Simulation summary

Formula & Space group & Case & Functional & Remark & Result \\
\hline
diamond cubic silicon & - & sulfur-platinum pair (S_Si–Pt_Si), charge state -2, C1 symmetry & HSE06 at r2SCAN's lattice & - & mean bond length d_S–Si from the defect S to its 2 nearest Si atoms (64-atom host supercell, 1×1×1 k-mesh) 2.111 Å \\
clean c-TaN(100) with a distorted structure & - & surface Ta atom (bonded to 5 N, and to Ru of the adsorbate; level with the adsorbate-free surface's top heavy atom) beside intact adsorbed Ru(EtCp)2, areal coverage of 0.65 per square nanometer & r2SCAN on r2SCAN+rVV10 geometries & the thin slab distorts; the surface is metastable, as it has a lower form; a lower magnetic state wasn't used; partly dissociated, with a bond stretched by over 18%; a bond of the surface opens & ground-state q_Bader(Ta) 1.89 e; Bader charge on core-ionised Ta, counting the hole's positive charge 1.45 e \\
reaction CHCHCH* → C2H2* + CH* on Si/Ti-terminated C54-TiSi2(131) (axes a < b < c) & - & - & harmonic transition-state theory on RPBE//rev-vdW-DF2 & a much lower path may exist & log10 k_f(200 °C) in s⁻¹ 0.8; log10 k_f(300 °C) in s⁻¹ 3.0; log10 k_f(400 °C) in s⁻¹ 4.5; log10 of the backward rate constant in site⁻¹ s⁻¹ at 300 °C and unit coverages 2.2 \\
the reaction N(CH3)2* → CH3NCH2* + H* on Co/Si-terminated CoSi2(110) & - & - & RPBE//rev-vdW-DF2 & - & forward barrier E_a,fwd, referenced to the adsorbed reactant 1.19 eV \\
α-alumina & - & zirconium-zinc pair (Zr_Al–Zn_Al), most stable geometry for each charge state & HSEsol & the supercell may bias an open shell's anisotropy; not checked against measurements & sensitivity of the defect formation energy to biaxial tensile strain in the (001) plane, charge state +1, electron chemical potential at the VBM -353 meV/%; rate of change of the formation energy with uniaxial-stress tensile strain along [100], q = +1, Fermi energy at the valence band edge, lowest value over orientations -142 meV/%; maximum strain derivative of the defect formation energy over orientations, uniaxial tension along [100], charge state +1, Fermi level at the VBM -115 meV/% \\
monoclinic HfO2(-111) bearing 2.3 terminal OH and 2.3 bridging OH per nm² (hydroxylated) & - & reaction O-H* + SiH4 → O-SiH3* + H2 (first ligand exchange), calculated in a cell of 1.31 square nanometers & transition-state theory on RPBE//r2SCAN+rVV10 & r2SCAN+rVV10 missed its lab check on barriers; the saddle may be that of another motion; this method's largest rise lies between other states & log10 of the pseudo-first-order rate constant (s⁻¹) for reaction of a free site with the gas at 1 Torr and 100 °C -14.5; log10 of the pseudo-first-order rate constant (s⁻¹) for reaction of a free site with the gas at 1 Torr and 200 °C -11.2; log10 of the pseudo-first-order rate constant (s⁻¹) for reaction of a free site with the gas at 1 Torr and 300 °C -9.0; log10 of the pseudo-first-order rate constant (s⁻¹) for reaction of a free site with the gas at 1 Torr and 400 °C -7.5 \\
vanadium aluminum carbide & P63/mmc & interstitial beryllium atom (Be_i) & PBEsol on r2SCAN geometries & not checked against measurements & heat of solution of Be from bulk beryllium 1.92 eV \\
tin ad-atom on a free-standing InSe sheet one layer thick & - & - & HSE06 hybrid DFT & such sites, shapes and spins missed their lab check & net spin magnetic moment (q = +2) 0.0 Bohr magnetons; nearest-neighbour Sn–Se distance in charge state +2 2.81 Å; height of tin above the surface atomic plane of the 2D layer (charge state +2) 1.70 Å; net atomic charge of Sn from Bader analysis, charge state +2 1.06 e; net spin magnetic moment (q = +1) 1 Bohr magnetons; nearest-neighbour Sn–Se distance in charge state +1 2.83 Å \\